At the r²SCAN+rVV10 level, trigonal Y3AlSb4 (yttrium aluminum antimonide) (space group P3m1) (spin-restricted) shows a heat of formation of -1.05 eV per atom.
According to r2SCAN meta-GGA, hexagonal PdTe2 (palladium telluride) (space group P63mc) has a net magnetization of 0.00 μB per atom.